DFT results

In substituting for Ti (site 3 of 3) in PbTi3O7 [P21/m] (1 in 12) was studied in r²SCAN (remark: doubtful: the moment doesn't fit the electron count, so bands are partly filled on this k-mesh), where its total spin moment ms of the cell equals 0.756 Bohr magnetons and its maximum spin magnetic moment on a single atom equals 0.112 Bohr magnetons.
A neutral As vacancy (next to 3 W) in WMoAs2Br2 [P3m1] (24-atom cell) was studied in DSH, where its total spin moment ms of the cell equals 1 Bohr magnetons and its maximum spin magnetic moment on a single atom equals 0.351 Bohr magnetons.
Within PBEsol, Sn substituting for Bi in Gd3Au3Bi4 [I-43d] (1 in 16) (remark: doubtful) is found to have a total spin moment ms of the cell of 83 Bohr magnetons.
Ti substituting for W in SrWO4 [C2/c] (1 in 4) was studied in SOGGA11, where its total spin moment ms of the cell equals 2 Bohr magnetons and its maximum spin magnetic moment on a single atom equals 0.600 Bohr magnetons.
Co_Si (site 4 of 5) in silicon carbide [P3m1, trigonal] (1 in 20) was studied in r²SCAN, where its total spin moment ms of the cell equals 1 Bohr magnetons and its maximum spin magnetic moment on a single atom equals 1.048 Bohr magnetons.
Within HSE06, Zn_Bi in Bi2Ge3O9 [P63/m, hexagonal] (1 in 4) (remark: doubtful) is found to have a total spin moment ms of the cell of 1 Bohr magnetons.
Re_V in B-vanadium pentoxide (1 in 8) was studied in r2SCAN+D3(BJ), where its total spin moment ms of the cell equals 2 Bohr magnetons and its maximum spin magnetic moment on a single atom equals 0.592 Bohr magnetons.
Within r²SCAN, Co_Rh in Ir3Rh2 [I4/mmm, tetragonal] (1 in 10) (remark: doubtful) is found to have a total spin moment ms of the cell of 2.925 Bohr magnetons.
Within r2SCAN+D3(BJ)-ATM, Ti_Sc in a sheet of scandium iodide (1 in 8) is found to have a total spin moment ms of the cell of 1 Bohr magnetons and a maximum spin magnetic moment on a single atom of 0.974 Bohr magnetons.
Within r²SCAN, Ga_Ge (site 2 of 3) in Ca5Ge3O11 [P-1, triclinic] (1 in 6) is found to have a total spin moment ms of the cell of 1 Bohr magnetons and a maximum spin magnetic moment on a single atom of 0.548 Bohr magnetons.
Within r2SCAN+rVV10, Cu_Mg in MgLa2MnO6 [R-3, rhombohedral] (1 in 4) is found to have a total spin moment ms of the cell of 13 Bohr magnetons and a maximum spin magnetic moment on a single atom of 2.588 Bohr magnetons.
W_Ag in AgNCO [P21/m, monoclinic] (1 in 8) was studied in r2SCAN+D3(BJ) (remark: doubtful), where its total spin moment ms of the cell equals 5 Bohr magnetons.